Calculated properties

With PBE0-D3(BJ)//ωB97X-D3(BJ), we obtain for the gas-phase dissociative ionization e⁻ + RhCp(C2H4)2 → RhCp(C2H4) + C2H4⁺ + 2 e⁻ (remark: not checked against measurements) a thermochemical threshold energy at 0 K of 11.94 eV. Calculations on dissociative electron capture by gaseous SiFBrI2 to give SiFI2 + Br⁻ with B2GP-PLYP-D3(BJ)//ωB97X-D3(BJ) (remark: not checked against measurements) yield a thermochemical threshold energy at 0 K of 0.51 eV. Calculations on the ReO⁻ + NH2 channel of dissociative attachment to ReO(NH2) in the gas phase with r²SCAN-D4//ωB97X-D3(BJ) (remark: not checked against measurements) yield a thermochemical threshold energy at 0 K of 2.78 eV. With B2GP-PLYP-D3(BJ)//ωB97X-D3(BJ), we obtain for the gas-phase dissociative ionization e⁻ + GeMe2Et → GeMeEt + CH3⁺ + 2 e⁻ (remark: not checked against measurements) a thermochemical threshold energy at 0 K of 11.82 eV. Calculations on the Br-loss channel forming HfBr3⁻ in DEA to gaseous HfBr4 with B2GP-PLYP-D3(BJ)//ωB97X-D3(BJ) (remark: not checked against measurements) yield a thermochemical threshold energy at 0 K of 3.27 eV. Calculations on the gas-phase dissociative ionization e⁻ + InMe(OMe)2 → InMe(OMe) + OCH3⁺ (rearranged) + 2 e⁻ with CCSD(T)//ωB97X-D3(BJ) (remark: not checked against measurements) yield a thermochemical threshold energy at 0 K of 10.34 eV. Calculations on the gas-phase dissociative electron attachment e⁻ + n-C3F7OCF=CF2 → CF2CFOCF2CF2⁻ + CF3 (parent molecule: perfluoro(propyl vinyl ether)) with B2GP-PLYP-D3(BJ)//ωB97X-D3(BJ) (remark: not checked against measurements) yield a thermochemical threshold energy at 0 K of 1.84 eV. With r²SCAN-D4//ωB97X-D3(BJ), we obtain for the gas-phase dissociative ionization e⁻ + BCl(NH2)2 → B(NH2)2⁺ + Cl + 2 e⁻ (remark: not checked against measurements) a thermochemical threshold energy at 0 K of 11.12 eV.